ZrWS5 (space group Pmn21) | r2SCAN+rVV10 | net magnetic moment: 0.00 μB/atom
orthorhombic PtHf₄Si₅ (space group Pmmn) | r2SCAN | net magnetic moment: 0.00 μB/atom
Ga2MoO6 (space group Pbcn) | r2SCAN | net magnetic moment: 0.00 μB/atom
monoclinic In₂CoCuSe₅ (space group Pm) | r2SCAN+rVV10 | density: 5.73 g/cm³ | energy above competing phases: 59 meV/atom | cohesive energy: 3.57 eV/atom | states at Fermi level: 0.39 per eV per atom